Computed values

monoclinic KAuH (space group C2/m) by HSE06 -> calculated minimum direct energy gap 1.65 eV, calculated band gap including spin-orbit coupling 1.46 eV, calculated lowest direct energy gap with spin–orbit effects 1.71 eV
orthorhombic potassium pentachlorooxomolybdate(V) (space group Pnma) by r²SCAN+U+rVV10 -> calculated minimum direct energy gap 2.90 eV
orthorhombic K$_{3}$CeP$_{2}$ (space group Ibam) by HSE06 -> calculated minimum direct energy gap 1.90 eV
tetragonal KSn$_{2}$I$_{5}$ (space group I4/mcm) by HSE06 -> calculated minimum direct energy gap 2.07 eV, calculated band gap including spin-orbit coupling 1.86 eV, calculated lowest direct energy gap with spin–orbit effects 1.90 eV
PbPa2O7 (space group R-3m) by HSE06 -> calculated minimum direct energy gap 2.47 eV, calculated band gap including spin-orbit coupling 1.85 eV, calculated lowest direct energy gap with spin–orbit effects 2.41 eV
orthorhombic Rb$_{2}$Pa$_{2}$Te$_{5}$ (space group Cmce) by HSE06 -> calculated minimum direct energy gap 0.52 eV
SrAg2TeO6 (space group P21/c) by r2SCAN -> calculated minimum direct energy gap 0.48 eV, calculated band gap including spin-orbit coupling 0.43 eV
monoclinic AgBi$_{2}$F$_{8}$ (space group C2/m) by HSE06 -> calculated minimum direct energy gap 1.92 eV, calculated band gap including spin-orbit coupling 1.74 eV
LiBiIn2O6 (space group R3) by HSE06 -> calculated minimum direct energy gap 2.47 eV, calculated band gap including spin-orbit coupling 2.46 eV, calculated lowest direct energy gap with spin–orbit effects 2.49 eV
rhombohedral BaMoF$_{6}$ (space group R$\bar{3}$) by HSE06 -> calculated minimum direct energy gap 2.37 eV
cubic YNi$_{3}$Co$_{4}$O$_{12}$ (space group Im$\bar{3}$) by HSE06 -> calculated minimum direct energy gap 2.37 eV
Cd5TeS4 (space group P3m1) by HSE06 -> calculated minimum direct energy gap 0.56 eV, calculated band gap including spin-orbit coupling 0.25 eV, calculated lowest direct energy gap with spin–orbit effects 0.25 eV [measured: CdS0.8Te0.2 (alloy): optical gap 2.0 eV (film, direct allowed transition, Tauc plot); CdS0.8Te0.2 (alloy, wurtzite, P63mc): optical gap 2.0 eV (film, direct allowed transition, optical transmission)]
hexagonal RaAl(BO$_{3}$)F$_{2}$ (space group P$\bar{6}$2c) by HSE06 -> calculated minimum direct energy gap 7.86 eV, calculated band gap including spin-orbit coupling 7.70 eV, calculated lowest direct energy gap with spin–orbit effects 7.80 eV
TlAgMnBr4 (space group P21/m) by HSE06 -> calculated minimum direct energy gap 3.94 eV, calculated band gap including spin-orbit coupling 3.74 eV
tetragonal Rb$_{2}$KZrOF$_{5}$ (space group I4mm) by HSE06 -> calculated minimum direct energy gap 6.32 eV, calculated band gap including spin-orbit coupling 6.32 eV
monoclinic CaMg$_{3}$Ta$_{2}$N$_{6}$ (space group C2/m) by HSE06 -> calculated minimum direct energy gap 1.98 eV, calculated band gap including spin-orbit coupling 1.78 eV, calculated lowest direct energy gap with spin–orbit effects 1.97 eV